* corundum-type gallium oxide, interstitial Zn (Zn_i), N_defect = 1e20 cm^-3, charge state +2, free-carrier scattering omitted: PBEsol (partly with r2SCAN force constants) + T-matrix and Boltzmann transport (remark: the same calculation in r2SCAN missed its lab check on dopants that give free carriers; the defect's scattering is probably a little low) mean phonon-defect scattering rate (1.5 THz) 6.3 ns⁻¹, mean phonon-defect scattering rate (2 THz) 23 ns⁻¹, mean phonon-defect scattering rate (3 THz) 200 ns⁻¹, mean phonon-defect scattering rate (4 THz) 120 ns⁻¹, mean phonon-defect scattering rate (6 THz) 130 ns⁻¹, mean phonon-defect scattering rate (8 THz) 170 ns⁻¹
* ZnInGaO4 (indium gallium zinc oxide) in R3m, No. 160, B-on-In substitution (B_In), ordered host, q = 0, B relaxes off-site to an interstitial-like position next to a vacancy, n_def = 1 × 10²⁰ cm⁻³: PBEsol (partly with r2SCAN force constants) + T-matrix and Boltzmann transport (remark: the same calculation in r2SCAN missed its lab check; the real, disordered material conducts heat much less well) mean phonon-defect scattering rate (1.5 THz) 15 ns⁻¹
* diamond cubic silicon, substitutional I (I_Si), 1 × 10²⁰ cm⁻³ defects in the +2 charge state, 1 unpaired electron each, excluding scattering by free carriers: r2SCAN + T-matrix and Boltzmann transport (remark: this method missed its lab check on dopants that give free carriers; leaves out scattering by the defect's spin or reorientation) mean phonon-defect scattering rate (1 THz) 1.0 ns⁻¹, mean phonon-defect scattering rate (1.5 THz) 9.6 ns⁻¹, mean phonon-defect scattering rate (2 THz) 260 ns⁻¹, mean phonon-defect scattering rate (3 THz) 160 ns⁻¹, mean phonon-defect scattering rate (4 THz) 170 ns⁻¹, mean phonon-defect scattering rate (6 THz) 120 ns⁻¹
* rutile SnO2 in P42/mnm, Cl on O's site, charge +1, no free-carrier scattering, 1e20 defects/cm³: PBEsol (partly with r2SCAN force constants) + T-matrix and Boltzmann transport (remark: the same calculation in r2SCAN missed its lab check on dopants that give free carriers; the defect's scattering is probably a little low) mean phonon-defect scattering rate (1.5 THz) 0.85 ns⁻¹, mean phonon-defect scattering rate (2 THz) 11 ns⁻¹, mean phonon-defect scattering rate (3 THz) 41 ns⁻¹, mean phonon-defect scattering rate (4 THz) 38 ns⁻¹, mean phonon-defect scattering rate (6 THz) 64 ns⁻¹, mean phonon-defect scattering rate (8 THz) 58 ns⁻¹
* wurtzite ZnO in P63mc, N on O's site, neutral, 1 unpaired electron, 1e20 defects/cm³: r2SCAN + T-matrix and Boltzmann transport (remark: this method missed its lab check; leaves out scattering by the defect's spin or reorientation; the change in the bonds probably reaches beyond the atoms calculated) mean phonon-defect scattering rate (1.5 THz) 2.2 ns⁻¹, mean phonon-defect scattering rate (2 THz) 5.9 ns⁻¹, mean phonon-defect scattering rate (3 THz) 16 ns⁻¹, mean phonon-defect scattering rate (4 THz) 13 ns⁻¹
* zincblende GeSi, Ir-on-Si substitution (Ir_Si), ordered model, q = +1, n_def = 1×10²⁰ cm⁻³, without phonon-carrier scattering: HSE06 (partly with r2SCAN force constants) + T-matrix and Boltzmann transport (remark: the same calculation in r2SCAN missed its lab check on dopants that give free carriers; from a small supercell, whose images affect the defect strongly; the real, disordered material conducts heat much less well) mean phonon-defect scattering rate (0.5 THz) 0.060 ns⁻¹, mean phonon-defect scattering rate (1 THz) 1.4 ns⁻¹, mean phonon-defect scattering rate (1.5 THz) 19 ns⁻¹, mean phonon-defect scattering rate (2 THz) 290 ns⁻¹, mean phonon-defect scattering rate (3 THz) 59 ns⁻¹, mean phonon-defect scattering rate (4 THz) 60 ns⁻¹
* 3C-SiC in F-43m, In on C's site, charge +1, 2 unpaired electrons, no free-carrier scattering, 1e20 defects/cm³: r2SCAN + T-matrix and Boltzmann transport (remark: this method missed its lab check on dopants that give free carriers; the defect's scattering is probably a little low; leaves out scattering by the defect's spin or reorientation; rough, as its electronic state depends on the k-points) mean phonon-defect scattering rate (2 THz) 5.3 ns⁻¹, mean phonon-defect scattering rate (3 THz) 660 ns⁻¹, mean phonon-defect scattering rate (4 THz) 170 ns⁻¹, mean phonon-defect scattering rate (6 THz) 270 ns⁻¹, mean phonon-defect scattering rate (8 THz) 220 ns⁻¹, mean phonon-defect scattering rate (12 THz) 160 ns⁻¹
* bixbyite indium oxide in Ia-3, No. 206, Y-on-In substitution (Y_In), 1 × 10²⁰ cm⁻³ defects in the +2 charge state on C2 indium sites, excluding phonon scattering by free carriers: PBEsol (partly with r2SCAN force constants) + T-matrix and Boltzmann transport (remark: the same calculation in r2SCAN missed its lab check on dopants that give free carriers; the defect's scattering is probably a little low) mean phonon-defect scattering rate (0.5 THz) 0.11 ns⁻¹, mean phonon-defect scattering rate (1 THz) 1.6 ns⁻¹, mean phonon-defect scattering rate (1.5 THz) 8.3 ns⁻¹, mean phonon-defect scattering rate (2 THz) 29 ns⁻¹, mean phonon-defect scattering rate (3 THz) 73 ns⁻¹, mean phonon-defect scattering rate (4 THz) 72 ns⁻¹